Calculated properties

At the DFT-HSE06 level, monoclinic Ce2Li3ScSe6 (space group C2/m) shows a theoretical band gap of 2.43 eV.

According to DFT-HSE06, tetragonal F11SrTc2 (space group I4/mcm) has a theoretical band gap of 0.65 eV.

According to DFT-r2SCAN, orthorhombic Fe2ScSi2 (space group Pbcm) has a theoretical band gap of 0.23 eV.

According to DFT-HSE06, orthorhombic H4NO4RbS (space group Pnma) has a theoretical band gap of 7.05 eV.